Computed values

Task: estimate the MACE-MPA-0 (machine-learned potential) result for InSn [Pm-3m] (remark: doubtful).
Answer: relative energy vs. the C2/m polymorph 15.89 meV/atom

Task: estimate the PBEsol+D3 result for Mg4CdZnO6 [P2/m] (remark: doubtful: it includes the strain energy of another functional's geometry).
Answer: formation energy from the elements -2.27 eV/atom